Computed values

Q: What does DFT-r2SCAN give for monoclinic Ga$_2$Zn$_5$Pt$_4$ (P2/m, monoclinic)?
A: The principal EFG component V$_{zz}$ at the Ga site is 16.6 ×10²¹ V/m², the electric field gradient asymmetry η at the gallium nucleus is 0.64, the magnitude of the Ga quadrupole coupling constant is 68.5 MHz and the highest pure quadrupole resonance frequency of gallium is 36.5 MHz.

Task: estimate the DFT-r2SCAN result for LaSc2Fe9 (R-3m).
Answer: principal EFG component V$_{zz}$ at the La site -10.4 ×10²¹ V/m², electric field gradient asymmetry η at the lanthanum nucleus 0.00, magnitude of the La quadrupole coupling constant 51.8 MHz, highest pure quadrupole resonance frequency of lanthanum 11.1 MHz, principal EFG component V$_{zz}$ at the Sc site 0.43 ×10²¹ V/m² and electric field gradient asymmetry η at the scandium nucleus 0.00

Task: estimate the DFT-r2SCAN result for Sc3Pd2Ga4 (C2/m).
Answer: principal EFG component V$_{zz}$ at the Pd site 6.66 ×10²¹ V/m², electric field gradient asymmetry η at the palladium nucleus 0.19, magnitude of the Pd quadrupole coupling constant 106 MHz and highest pure quadrupole resonance frequency of palladium 31.7 MHz

Task: estimate the DFT-r2SCAN result for tetragonal SnAl$_2$Ga$_2$ (P4/mbm, tetragonal).
Answer: principal EFG component V$_{zz}$ at the Ga site -3.02 ×10²¹ V/m², electric field gradient asymmetry η at the gallium nucleus 0.82, magnitude of the Ga quadrupole coupling constant 12.5 MHz, highest pure quadrupole resonance frequency of gallium 6.91 MHz, principal EFG component V$_{zz}$ at the Al site 0.90 ×10²¹ V/m² and electric field gradient asymmetry η at the aluminum nucleus 0.50

Task: estimate the r2SCAN+rVV10 result for trigonal CeAgCsCl$_6$ (P-31c, trigonal).
Answer: principal EFG component V$_{zz}$ at the Cl site -4.34 ×10²¹ V/m², electric field gradient asymmetry η at the chlorine nucleus 0.10, magnitude of the Cl quadrupole coupling constant 8.58 MHz and highest pure quadrupole resonance frequency of chlorine 4.30 MHz

Task: estimate the DFT-r2SCAN result for SrGaTeO5 (C2/c).
Answer: principal EFG component V$_{zz}$ at the Sr site 11.6 ×10²¹ V/m², electric field gradient asymmetry η at the strontium nucleus 0.01, magnitude of the Sr quadrupole coupling constant 85.3 MHz, highest pure quadrupole resonance frequency of strontium 14.2 MHz, principal EFG component V$_{zz}$ at the Ga site 2.95 ×10²¹ V/m² and electric field gradient asymmetry η at the gallium nucleus 0.20

Q: What does DFT-r2SCAN give for tetragonal Tl$_5$Pu$_4$Li (P4/mmm, tetragonal)?
A: The principal EFG component V$_{zz}$ at the Li site is 0.02 ×10²¹ V/m².

Task: estimate the DFT-r2SCAN result for orthorhombic AgPtCa (Imma, orthorhombic).
Answer: principal EFG component V$_{zz}$ at the Ca site -0.57 ×10²¹ V/m², electric field gradient asymmetry η at the calcium nucleus 1, magnitude of the Ca quadrupole coupling constant 0.567 MHz, highest pure quadrupole resonance frequency of calcium 0.109 MHz, principal EFG component V$_{zz}$ at the Ag site -14.6 ×10²¹ V/m² and electric field gradient asymmetry η at the silver nucleus 0.43